DFT results

crystal & symmetry & system & method & computed band gap Eg [eV] \\
\hline
La2Rh3Al & R-3m & - & AM05 & 0.0 \\
Cd3HgZn2Se6 & P3m1 & on the lattice of Cd3HgZn2S6 & PBEsol & 0.5 \\
Mo₃Ta₄ & P6/mmm, hexagonal & - & r²SCAN+SOC & 0.0 \\
ordered In₀.₅Ga₀.₅S & Pmn2₁, orthorhombic & -2.4% uniaxial strain along [010] & LDA & 1.7 \\
Sn₃Ge₄C & P3m1, trigonal & at 1.5 GPa & HISS & 0.0 \\
TlKSeS & Ima2, orthorhombic & +2.25% uniaxial strain along [010], other dimensions held & HISS+SOC & 2.4 \\
PbScMg₂ & P4/mmm, tetragonal & on the lattice of Mg2ScSn & PBEsol & 0.0 \\
Al₃GaIn₂As₆ & P31m, trigonal & - & DSH & 1.8 \\
PdCaBaO₄ & P2/m, monoclinic & - & B3LYP+SOC & 2.5 \\
LaCsSe₂O₈ & P3̄m1, trigonal & - & PBE0 & 6.9 \\
RhV₄ & I4/m, tetragonal & on the lattice of Ta4Rh & r²SCAN & 0.0 \\
ordered GeS₁.₅Se₀.₅ & P3̄m1, trigonal & - & HSE06+D3(BJ) & 1.1 \\